Computed values

- reconstructed bare β-Si3N4(0001), recoil ejection of Si from the surface, kick 50° from the outward normal at a random open azimuth to the Si atom, which has 3 Si-N bonds to the surface and lies 0.66 Å below the highest atom, 1.50 nm² cell at 0 K: r2SCAN mean d_Si-N to the surface prior to the kick 1.70 Å, QTAIM charge of the kicked Si atom prior to the kick 2.90 e, pre-recoil average Bader net charge of the nitrogen atoms bonded to it -2.22 e